Computed values

monoclinic CaVSi2O6 (space group C2/c), T/K = 600 by r2SCAN+U -> median free path (heat carriers) 8.4 nm, median speed (heat carriers) 3.7 km/s, median lifetime (heat carriers) 2.2 ps
ζ-vanadium pentoxide, T/K = 300 by DFT-r2SCAN -> median free path (heat carriers) 26 nm, median speed (heat carriers) 2.9 km/s, median lifetime (heat carriers) 7.4 ps
rhombohedral Mg2FeNbO6 (space group R3), T/K = 600 by r2SCAN+U -> median free path (heat carriers) 19 nm, median speed (heat carriers) 4.2 km/s, median lifetime (heat carriers) 3.4 ps
trigonal BaNbVO6 (space group P3), T/K = 300 by DFT-r2SCAN -> median free path (heat carriers) 12 nm, median speed (heat carriers) 2.6 km/s, median lifetime (heat carriers) 5.4 ps
y-yttrium disilicate, T/K = 600 by DFT-r2SCAN -> median free path (heat carriers) 24 nm, median speed (heat carriers) 3.6 km/s, median lifetime (heat carriers) 5.3 ps
γ-Sr2GeSe4, T/K = 300 by r2SCAN+rVV10 -> median free path (heat carriers) 5.7 nm, median speed (heat carriers) 1.5 km/s, median lifetime (heat carriers) 3.9 ps
orthorhombic SrMn3(PO4)3 (space group Imma), T/K = 600 by r2SCAN+U -> median free path (heat carriers) 13 nm, median speed (heat carriers) 3.1 km/s, median lifetime (heat carriers) 3.4 ps
monoclinic MgZn3S4 (space group Pm), T/K = 600 by DFT-r2SCAN -> median free path (heat carriers) 100 nm, median speed (heat carriers) 2.6 km/s, median lifetime (heat carriers) 35 ps